DFT results

We ran ωB97M-V//ωB97X-D3(BJ) on the gas-phase dissociation AsMe2(NHMe)⁺ → AsMe2⁺ + NHMe (remark: not checked against measurements) and found that its dissociation energy (T = 0 K) is 2.85 eV. When the gas-phase dissociation VO2Cl⁻ → VO2⁻ + Cl is calculated with ωB97M-V//ωB97X-D3(BJ) (remark: not checked against measurements; unsure, as CCSD(T) disagrees), the dissociation energy (T = 0 K) is 5.38 eV.